First-principles data

wolfram (W) in Im-3m, No. 229, Bi solute by optB86b-vdW on r2SCAN geometries (remark: the same calculation in r2SCAN missed its lab check on differences between solutes) → activation energy for vacancy-mediated diffusion at equilibrium, referenced to the most stable site 4.42 eV
osmium (Os) in P6₃/mmc, No. 194, Sb solute by PBEsol on r2SCAN geometries (remark: the same calculation in r2SCAN missed its lab check on differences between solutes) → activation energy for vacancy-mediated diffusion at equilibrium, referenced to the most stable site 6.01 eV